Calculations on a (10-10) film of Ca3MnGa3Ge2 (about 12 Å thick (on the ordered crystal's own axes), with Sr for the outermost Ca) with r2SCAN yield a calculated bandgap of 0.00 eV. With PBEsol, we obtain for Pt₃Ag₂ in R3̄m a lowest optical phonon frequency at Γ (imaginary shown as negative) of 37.61 cm-1.